CuInAlTe4 (space group I-4) / r²SCAN+rVV10 / ΔEf -0.33 eV/atom
Bi2Be3P4 (space group No. 15) / r²SCAN+rVV10 / ΔEf -0.22 eV/atom